low-density a-InGaZnO4 (ρ = 5.53 g/cm³), O atom (bonded to 3 In and 1 Zn at 1.98 to 2.32 Å), quenched sample no. 4, free of defects
functional: LAK on r2SCAN geometries
remark: such values missed their lab check; a learned potential made the glass
¹⁷O quadrupole coupling C_Q (eQV_zz/h): -2.34 MHz